First-principles data

Calculations on an O atom (bonded to 1 In, 1 Ga and 1 Zn at 1.81 to 2.14 Å) in low-density amorphous structure of InGaZnO₄ at 4.75 grams per cubic centimetre (non-defective cell, melt-quench realization 8) with LAK on r2SCAN geometries (remark: such values missed their lab check; a learned potential made the glass) yield a quadrupole coupling C_Q of ¹⁷O of 4.78 MHz.